Computed values

Calculations on Re incorporated on the Al sublattice (ReAl) in wurtzite AlN (net magnetization 0 μB (q = +4), 1 μB (q = +3)) with DD-r2SCAN (remark: an unsure charge correction; such values missed their lab check) yield a vertical emission energy for radiative electron capture at charge state +4 of 5.40 eV and a vertical photoionisation energy for hole release from charge state +4 of 1.25 eV.
Calculations on a N interstitial defect (Nᵢ) in monoclinic ZrO₂ (net magnetization 0 μB (q = +3), 1 μB (q = +2)) with HISS (remark: such values missed their lab check) yield a vertical emission energy for radiative electron capture at charge state +3 of 3.10 eV and a vertical optical ionization energy, electron to the conduction band, initial charge state +2 of 6.04 eV.
Calculations on the vacancy–Zn complex (VN–ZnGa) in wurtzite GaN [#186] (net magnetization 1 μB (q = +1), 0 μB (q = 0)) with HISS (remark: one charge is never the lowest (negative U); such values missed their lab check) yield a vertical emission energy for radiative electron capture at charge state +1 of 1.69 eV, a vertical optical ionization energy, electron to the conduction band, initial charge state 0 of 3.71 eV, an Eem for hole capture at q = 0 (vertical, if radiative) of 0.35 eV and a vertical photoionisation energy for hole release from charge state +1 of 2.37 eV.
Calculations on the vacancy–W complex (VO–WHf) in baddeleyite-type HfO₂ (on a 3-coordinated O (⟨O–Hf⟩ = 2.08 Å), M = 2 μB (q = +2) and 1 μB (q = +1), metastable structure at q = +2, +1) with hybrid DFT (HSE06) (remark: such energies were too low in their lab check) yield a vertical emission energy for radiative electron capture at charge state +2 of 1.35 eV and a vertical optical ionization energy, electron to the conduction band, initial charge state +1 of 3.33 eV.
Calculations on the H–Hf complex (Hᵢ–Hf(Al)) in alpha-Al₂O₃ [#167] (net spin moment: 0 μB for charge +2, 1 μB for charge +1, metastable defect configuration for charge +1) with hybrid DFT (HSE06) (remark: one charge is never the lowest (negative U); the pair isn't bound at some charges; such energies were too low in their lab check) yield a vertical emission energy for radiative electron capture at charge state +2 of 0.32 eV, a vertical optical ionization energy, electron to the conduction band, initial charge state +1 of 2.58 eV, an Eem for hole capture at q = +1 (vertical, if radiative) of 5.53 eV and a vertical photoionisation energy for hole release from charge state +2 of 7.79 eV.
Calculations on the vacancy–B complex (VSi–BSi) in zinc blende Si₀.₅Ge₀.₅ (alloy with ordered site occupancy, spin-only moment 1 μ_B at charge state 0, 2 μ_B at charge state -1) with DD-r2SCAN (remark: the spin is unsure; such values missed their lab check) yield a vertical emission energy for radiative electron capture at charge state 0 of 0.63 eV, a vertical optical ionization energy, electron to the conduction band, initial charge state -1 of 0.83 eV, an Eem for hole capture at q = -1 (vertical, if radiative) of 0.27 eV and a vertical photoionisation energy for hole release from charge state 0 of 0.47 eV.
Calculations on N on O's site in ZrSiO4 [I41/amd] (net spin 0 μB at charge +5 and 1 μB at charge +4, in a metastable form at charge +4) with DD-r2SCAN (remark: it has rearranged away from the named sites; the same atoms are lower as another defect; a lower electronic state was found; an unsure charge correction; such values missed their lab check) yield a vertical emission energy for radiative electron capture at charge state +5 of 4.50 eV and a vertical photoionisation energy for hole release from charge state +5 of 3.18 eV.
Calculations on Cu on Zn's site next to a vacancy of Zn in wurtzite ZnO [P63mc] (net spin 2 μB at charge -1 and 1 μB at charge -2, in a metastable form at charge -1) with HISS (remark: such values missed their lab check) yield a vertical emission energy for radiative electron capture at charge state -1 of 0.92 eV, a vertical optical ionization energy, electron to the conduction band, initial charge state -2 of 2.78 eV, an Eem for hole capture at q = -2 (vertical, if radiative) of 0.68 eV and a vertical photoionisation energy for hole release from charge state -1 of 2.54 eV.
Calculations on the H–Mg complex (Hᵢ–Mg(C)) in cubic diamond (C) (net magnetization 1 μB (q = 0), 0 μB (q = -1)) with DD-r2SCAN (remark: such values missed their lab check) yield a vertical emission energy for radiative electron capture at charge state 0 of 3.21 eV, a vertical optical ionization energy, electron to the conduction band, initial charge state -1 of 3.59 eV, an Eem for hole capture at q = -1 (vertical, if radiative) of 1.99 eV and a vertical photoionisation energy for hole release from charge state 0 of 2.37 eV.
With DD-r2SCAN, we obtain for Si incorporated on the Y sublattice (SiY) in cubic Y₂O₃ (on Y bonded to 6 O at 2.28 Å on average, magnetization 0 μB per cell at charge +1 and 1 μB per cell at charge 0) (remark: one charge is never the lowest (negative U); the host also self-traps holes; such values missed their lab check) an Eem for hole capture at q = 0 (vertical, if radiative) of 4.43 eV and a vertical photoionisation energy for hole release from charge state +1 of 6.74 eV.
Calculations on Pd incorporated on the Cd sublattice (PdCd) in zinc blende CdTe [#216] (net magnetization 3 μB (q = +1), 2 μB (q = 0)) with HISS (remark: such values missed their lab check) yield a vertical emission energy for radiative electron capture at charge state +1 of 1.47 eV and a vertical photoionisation energy for hole release from charge state +1 of 0.37 eV.
With HISS, we obtain for the vacancy–P complex (VC–PSi) in 4H-SiC (C(k) and Si(k) sites, spin moment 1 μB in the +2 charge state and 0 μB in the +1 charge state, with the +1 state in a metastable geometry) (remark: such values missed their lab check) a vertical emission energy for radiative electron capture at charge state +2 of 1.91 eV, a vertical optical ionization energy, electron to the conduction band, initial charge state +1 of 2.89 eV, an Eem for hole capture at q = +1 (vertical, if radiative) of 0.79 eV and a vertical photoionisation energy for hole release from charge state +2 of 1.77 eV.
Calculations on N on O's site next to a vacancy of O in bixbyite In2O3 [Ia-3] (net spin 1 μB at charge +2 and 0 μB at charge +1, in a metastable form at charge +1) with HISS (remark: one charge is never the lowest (negative U); the host also self-traps holes; such values missed their lab check) yield an Eem for hole capture at q = +1 (vertical, if radiative) of 0.68 eV and a vertical photoionisation energy for hole release from charge state +2 of 3.02 eV.
With HISS, we obtain for interstitial N in HfZrO4 [Pc] (net spin 1 μB at charge +4 and 0 μB at charge +3, in a metastable form at charge +3) (remark: one charge is never the lowest (negative U); an unsure charge correction; such values missed their lab check) a vertical emission energy for radiative electron capture at charge state +4 of 3.27 eV.
With hybrid DFT (HSE06), we obtain for Fe incorporated on the B sublattice (FeB) in cubic BN (net magnetization 5 μB (q = 0), 4 μB (q = -1)) (remark: such energies were too low in their lab check) a vertical emission energy for radiative electron capture at charge state 0 of 2.17 eV, a vertical optical ionization energy, electron to the conduction band, initial charge state -1 of 2.96 eV, an Eem for hole capture at q = -1 (vertical, if radiative) of 2.83 eV and a vertical photoionisation energy for hole release from charge state 0 of 3.61 eV.
With hybrid DFT (HSE06), we obtain for the vacancy–S complex (VGa–SO) in monoclinic Ga₂O₃ (with the Ga site 4-coordinated by O (⟨d⟩ = 1.84 Å) and the O site 3-coordinated by Ga (⟨d⟩ = 1.91 Å), net spin moment 1 μ_B at q = -2, 0 μ_B at q = -3) (remark: one charge is never the lowest (negative U); such energies were too low in their lab check) a vertical emission energy for radiative electron capture at charge state -2 of 0.25 eV and a vertical optical ionization energy, electron to the conduction band, initial charge state -3 of 2.25 eV.